First-principles data

bare Ru(101̄0) slab, reaction Hf(NMe2)4 → Hf(NMe2)3* + NMe2* (Hf(NMe2)4 = tetrakis(dimethylamido)hafnium), cell footprint 0.92 nm², gas pressure set to 10 Pa; transition-state theory on r²SCAN+rVV10 (remark: this method missed its lab check on sticking probabilities; crowded by its periodic images; its electronic state is in doubt; r2SCAN+rVV10's magnetism here may be an artefact; with estimated vibrations); log10 of the prefactor of the reaction from the adsorbed state in s⁻¹ (250 °C): 12.9; log10 of the rate constant of the reaction from the adsorbed state in s⁻¹ (250 °C): 7.3
bare W(110) slab, reaction C8H17S* + H2O → OctSH + OH* at a full inhibitor layer of 1-octanethiol (bound by OctSH → C8H17S* + ½ H2; 6.1 per nm²), cell footprint 1.48 nm², gas pressure set to 10 Pa; transition-state theory on r²SCAN+rVV10 (remark: this method missed its lab check on layers' densities and losses; a higher saddle may lie on the way); log10 of the reverse rate constant in s⁻¹ (250 °C): 11.4; log10 of the reaction probability per collision (250 °C): -16.9
Si(100)-(2×1), with one H on each dimer atom, bis(cyclopentadienyl)nickel adsorbed, 1.18 nm² cell; transition-state theory on rev-vdW-DF2//r²SCAN+rVV10 (remark: not checked against measurements); Arrhenius activation energy of molecular desorption (250 °C): 0.37 eV; log10 of the rate constant of molecular desorption in s⁻¹ (150 °C): 11.6; log10 of the rate constant of molecular desorption in s⁻¹ (250 °C): 12.5; log10 of the rate constant of molecular desorption in s⁻¹ (350 °C): 13.0
a-SiO₂ slab with 4.1 surface OH per nm², reaction RuCpEt(CO)2 → Ru(C5H5)Et(CO)* + CO (RuCpEt(CO)2 = dicarbonyl(cyclopentadienyl)(ethyl)ruthenium) at a full inhibitor layer of acetic acid (bound by AcOH + OH* → C2H3O2* + H2O; 3.4 per nm²), cell footprint 1.45 nm², gas pressure set to 10 Pa; transition-state theory on rev-vdW-DF2//r²SCAN+rVV10 (remark: not checked against measurements; an unconfirmed saddle; one patch of a glass that a learned potential made; the separated products may be too high; the slab has a lower form; with estimated vibrations); log10 of the net rate per site in s⁻¹, ignoring competing reactions (150 °C): -22.3; log10 of the net rate per site in s⁻¹, ignoring competing reactions (250 °C): -18.3; log10 of the net rate per site in s⁻¹, ignoring competing reactions (350 °C): -15.5
a-HfO₂ slab with 6.7 surface OH per nm², reaction [C6H6N]* + HfCp(OMe)3 → OMe* + [C6H6N]Hf(C5H5)(OMe)2 (HfCp(OMe)3 = (cyclopentadienyl)trimethoxohafnium) at a full inhibitor layer of aniline (bound by aniline + OH* → C6H6N* + H2O; 4.2 per nm²), less one molecule per cell,, supercell area of 1.19 nm²; HSE06-D3(BJ)//r²SCAN+rVV10 (remark: not checked against measurements; in the adsorbed product the ligand only bridges to the surface; one patch of a glass that a learned potential made); reaction energy (from the separated reactants to the adsorbed products): -0.46 eV
a-Si₃N₄ with 4.3 NH₂/nm² and 4.3 NH/nm², reaction N-H* + Ru(EtCp)2 → N-Ru(EtCp)* + EtCpH (Ru(EtCp)2 = bis(ethylcyclopentadienyl)ruthenium) at a full inhibitor layer of (3-aminopropyl)triethoxysilane (bound by APTES → SiC9H22NO3* + H*; 1.7 per nm²), cell footprint 1.16 nm², gas pressure set to 10 Pa; transition-state theory on HSE06-D3(BJ)//r²SCAN+rVV10 (remark: not checked against measurements; an unconfirmed saddle; its edge-sharing tetrahedra may be unusually reactive; one patch of a glass that a learned potential made; the reference layer relaxed to a lower form; the slab has a lower form; with estimated vibrations); Arrhenius activation energy of the reaction from the adsorbed state (250 °C): 2.85 eV; log10 of the rate constant of the reaction from the adsorbed state in s⁻¹ (250 °C): -14.5; log10 of the reverse rate constant in s⁻¹ (250 °C): 11.0; log10 of the reaction probability per collision (250 °C): -25.1
pristine (100) surface of TiN, MoCl5 adsorbed on a full inhibitor layer of trichloro(propyl)silane (bound by Si(nPr)Cl3 → SiC3H7Cl2* + Cl*; 1.7 per nm²), supercell area of 1.78 nm²; r²SCAN+rVV10 (remark: not checked against measurements); molecular adsorption energy (negative if bound): -3.35 eV
bare Cu(111), reaction CoCp(CO)2 → Co(C5H5)(CO)* + CO* (CoCp(CO)2 = dicarbonyl(cyclopentadienyl)cobalt), 0.88 nm² cell, gas at 10 Pa; transition-state theory on r²SCAN+rVV10 (remark: this method missed its lab check on sticking probabilities; a structure isn't fully relaxed; the product can fall back, so it assumes a further step that takes 1 s); log10 of the net rate per site in s⁻¹, ignoring competing reactions (150 °C): 3.0; log10 of the net rate per site in s⁻¹, ignoring competing reactions (250 °C): 1.3; log10 of the net rate per site in s⁻¹, ignoring competing reactions (350 °C): -0.9; log10 of the net rate per site in s⁻¹, ignoring competing reactions (450 °C): -2.6
bare TaN(100), cubic phase, distorted, reaction MoO2Cl2 → MoO2Cl* + Cl* at a full inhibitor layer of bis(dimethylamino)dimethylsilane (bound by SiMe2(NMe2)2 → SiC4H12N* + C2H6N*; 1.3 per nm²), less one molecule per cell,, supercell area of 1.54 nm²; optB88-vdW//r²SCAN+rVV10 (remark: not checked against measurements; its electronic state is in doubt; other bonds change too; the ideal slab's distortion is peculiar to this cell); reaction energy (from the separated reactants to the adsorbed products): -6.71 eV
amorphous MoO₃, OH coverage 4.1 nm⁻² (native MoOx model), reaction O-[C4H12NSi]* + HfCl4 → O-HfCl3* + [C4H12NSi]Cl at a full inhibitor layer of bis(dimethylamino)dimethylsilane (bound by SiMe2(NMe2)2 + H* → SiC4H12N* + C2H7N; 2.0 per nm²), less one molecule per cell,, cell footprint 1.46 nm², gas pressure set to 10 Pa; transition-state theory on optB88-vdW//r²SCAN+rVV10 (remark: not checked against measurements; a surface atom is drawn up, over an unknown barrier; from a constrained structure, not a true saddle; one patch of a glass that a learned potential made; the reference layer relaxed to a lower form; with estimated vibrations); log10 of the net rate per site in s⁻¹, ignoring competing reactions (150 °C): -7.9; log10 of the net rate per site in s⁻¹, ignoring competing reactions (250 °C): -5.2; log10 of the net rate per site in s⁻¹, ignoring competing reactions (350 °C): -4.5
a-TiO₂ slab with 4.1 surface OH per nm², reaction [C5H7O2]* + TiCl4 → Cl* + [C5H7O2]TiCl3* at a full inhibitor layer of acetylacetone (enol) (bound by Hacac + OH* → C5H7O2* + H2O; 2.0 per nm²), less one molecule per cell,, supercell area of 1.46 nm²; rev-vdW-DF2//r²SCAN+rVV10 (remark: not checked against measurements; from a constrained structure, not a true saddle; one patch of a glass that a learned potential made); transition-state energy (relative to the separated reactants): -0.11 eV; activation barrier (from the adsorbed state): 0.56 eV
bare Co(0001) slab, reaction RuCpEt(CO)2 → Ru(C5H5)(CO)2* + Et* (RuCpEt(CO)2 = dicarbonyl(cyclopentadienyl)(ethyl)ruthenium), supercell area of 0.84 nm²; r²SCAN+rVV10 (remark: a structure isn't fully relaxed); Bader charge of the reacting Ru atom at the transition state: 0.65 e; Bader charge of the reacting C atom at the transition state: -0.28 e
Si₀.₅Ge₀.₅(100)-(2×1):H (1 H per dimer atom), reaction Ge-H* + SiCl4 → Ge-Cl* + SiHCl3, supercell area of 1.22 nm²; ωB97M-V//r²SCAN+rVV10 (remark: r2SCAN+rVV10 missed its lab check on barriers; one random arrangement of the alloy); activation barrier (from the adsorbed state): 1.72 eV; transition-state energy (relative to the separated reactants): 1.29 eV
a-Ta₂O₅ slab with 4.7 surface OH per nm², reaction O-H* + MoCl5 → O-MoCl4* + HCl at a full inhibitor layer of trimethoxy(propyl)silane (bound by Si(nPr)(OMe)3 + H* → SiC5H13O2* + CH4O; 1.6 per nm²), supercell area of 1.27 nm²; rev-vdW-DF2//r²SCAN+rVV10 (remark: not checked against measurements; one patch of a glass that a learned potential made; the slab has a lower form); transition-state energy (relative to the separated reactants): 0.22 eV; activation barrier (from the adsorbed state): 1.23 eV; shift of the transition-state energy by the inhibitor (inhibited less uninhibited surface, each at its best site): 2.16 eV; reaction energy (from the separated reactants to the separated products): -0.17 eV
Co native oxide surface model: wurtzite CoO(0001), 5.7 OH/nm², all bridging, tricarbonyl(trimethylenemethane)ruthenium adsorbed on a full inhibitor layer of ethanol (bound by EtOH + OH* → C2H5O* + H2O; 5.7 per nm²), cell footprint 1.40 nm², gas pressure set to 10 Pa; transition-state theory on rev-vdW-DF2//r²SCAN+rVV10 (remark: not checked against measurements; this method nearly closes the oxide's gap; with estimated vibrations); log10 of the equilibrium fractional coverage by the intact molecule, ignoring reactions (250 °C): -11.5
clean (001) surface of C54-type TiSi₂, reaction Hf(NMe2)4 → C8H23HfN4* + H* (by C-H scission; Hf(NMe2)4 = tetrakis(dimethylamido)hafnium) at a full inhibitor layer of pyridine (bound by pyridine → C5H4N* + H*; 3.8 per nm²), cell footprint 1.57 nm², gas pressure set to 10 Pa; transition-state theory on r²SCAN+rVV10 (remark: not checked against measurements; the slab has a lower form; with estimated vibrations); log10 of the rate constant of the reaction from the adsorbed state in s⁻¹ (250 °C): -14.7; log10 of the reverse rate constant in s⁻¹ (250 °C): 3.9; log10 of the reaction probability per collision (250 °C): -27.8
ZnO(0001) (wurtzite, hydroxylated, bridging OH 5.6/nm²), tetrakis(dimethylamido)hafnium adsorbed on a full inhibitor layer of aniline (bound by aniline + OH* → C6H6N* + H2O; 4.9 per nm²), supercell area of 1.44 nm²; r²SCAN+rVV10 (remark: the polar slab has an unscreened field); shortest distance from the molecule's Hf to an inhibitor's H: 3.12 Å; height of the precursor's Hf above the undisturbed layer's top heavy atom: 3.8 Å; net Bader charge of the adsorbed molecule: 0.01 e
unpassivated (010)-oriented NiSi (Pnma axes, with b the smallest lattice constant), reaction Ru(dmbd)(CO)3 → Ru(dmbd)(CO)2* + CO* (Ru(dmbd)(CO)3 = tricarbonyl(2,3-dimethylbutadiene)ruthenium), supercell area of 1.13 nm²; optB88-vdW//r²SCAN+rVV10 (remark: r2SCAN+rVV10 missed its lab check on barriers; the slab has a lower form); transition-state energy (relative to the separated reactants): -1.39 eV
bare Mo(110) slab, reaction MoO2Cl2 → MoO2Cl2* (between the inhibitors) at a full inhibitor layer of hexanethiol (bound by HexSH → C6H13S* + ½ H2; 5.9 per nm²), less one molecule per cell,, supercell area of 1.54 nm²; optB88-vdW//r²SCAN+rVV10 (remark: not checked against measurements; the adsorbed precursor is ionized, so this holds only at about one per cell; the inhibitors move aside, over an unknown barrier; the reference layer relaxed to a lower form; the top may be a constrained point on the way into the layer); activation barrier (from the adsorbed state): 0.63 eV